Simulation summary

1. N1 O3 Sr2 Ta1 (Cmcm, #63): HSE06 E_f -2.60 eV atom⁻¹
2. Ir6 Ru1 Zr1 (P4/mmm, #123): PBEsol lowest zone-center optical phonon frequency (negative if imaginary) 124.8 cm⁻¹, phonon-induced electrical resistivity parallel to the basal plane at 300 K 14.79 uOhm cm, phonon-limited resistivity along the c axis at 300 K 14.23 uOhm cm, EPC constant λ 0.376, electronic MFP λ_e (T = 300 K) 5.890 nm
3. Ge1 Nb1 Pt1 (P6_3mc, #186): LDA V/N 15.6 A^3/atom
4. C1 Si5 (P3m1, #156), -1.6% biaxial strain parallel to (0001): MACE-MPA-0 (machine-learned potential) energy relative to the unstrained structure 3.573 meV/atom, average in-plane stress (tensile positive) -2.064 GPa
5. Ca3AsIBr2 (P4/mmm): PBEsol bulk elastic modulus 36 GPa
6. Ca1 In1 Li1 Y1 (F-43m, #216), using the CaLiScIn cell parameters: LDA DOS within ~0.2 eV of E_F 0.654 states/eV per atom, mean Fermi velocity ⟨v_F⟩ 3.418 10⁵ m/s
7. As1 Mg2 P7 (P1, #1), +1% biaxial strain parallel to (001): PBEsol0+SOC V/N 19.9 A^3/atom
8. Ga3 N8 Sc5 (P4mm, #99): HSE06 calculated density 5.318 g/cc, ⟨d_NN⟩ 2.110 Å, lattice parameter a 4.437 Å, unit-cell edge length c 8.662 Å, average of the 6 shortest interatomic distances from the Ga site 2.177 Å
9. Ag1 Sc1 Se3 Zn1 (Cm, #8): HSE06 lowest zone-center optical phonon frequency (negative if imaginary) 37.01 cm⁻¹
10. 2H-AgAlO2, +1.12% shear, axes [11-20] and [0001]: LDA calculated lowest direct bandgap 2.522 eV
11. Al1 Fe3 (Fm-3m, #225): EAM (force field) (remark: without LO-TO splitting) maximum zone-center phonon frequency (no LO-TO splitting) 324 cm⁻¹
12. I3 In2 Na1 (Immm, #71), -4.5% biaxial strain parallel to (010): PBEsol calculated lowest direct bandgap 1.404 eV
13. Al2 Ru5 Ta2 Ti1 (P4/mmm, #123): HSE06 V/N 14.4 A^3/atom
14. Sc2InGaO6 (P-3m1), at 6 GPa: r2SCAN+D3(BJ) calculated lowest direct bandgap 3.033 eV
15. As1 Hf1 P1 (P4/nmm, #129): PBEsol bulk elastic modulus 132 GPa
16. Ge1 Ni1 Y1 (P6_3/mmc, #194): PET-OMat-S (machine-learned potential) V/N 18.3 A^3/atom